Simulation summary

- alpha-Al2O3 (space group #167), point defect Fe_{i}, charge +3, spin 1/2, about Ci symmetry: HSE06 sum of Al atomic spin populations 0.00 electrons, sum of Fe atomic spin populations 0.97 electrons, sum of O atomic spin populations 0.02 electrons